{"compound": "Ti substituted for Al at the (211) twin boundary of θ-phase CuAl2", "system": "0.74 nm² per solute atom", "method": "RPBE", "remark": "not checked against measurements", "min E_seg vs. substitutional solute in bulk CuAl2 (E_seg < 0: segregation favored) [eV]": -0.54}
{"compound": "Cl substituting for Al at the coincidence interface of Al-terminated θ-CuAl2(001) with Ti(0001)", "system": "A = 1.08 nm² per solute, coincidence lattice of 3:15 surface meshes, azimuthal rotation 15°, Ti strained by 0.1% and -3.6%", "method": "RPBE", "remark": "not checked against measurements; an idealized interface, with no sites tried inside the Ti; the partner has distorted; the interface was relaxed in a higher electronic state", "min E_seg vs. substitutional solute in bulk CuAl2 (E_seg < 0: segregation favored) [eV]": -1.32}